DFT results

Formula	Symmetry	Method	Result
Mo2SSeTe2	P3m1, trigonal	rev-vdW-DF2	a-axis length 3.380 Å; lattice constant c 26.80 Å
Ga2Al3P4As	R3m, rhombohedral	DFT (PBE)	a-axis length 3.925 Å; lattice constant c 48.08 Å; ρ 3.255 g/cm^3; mean nearest-neighbour (NN) spacing 2.393 Å; shortest nearest-neighbor distance 2.379 Å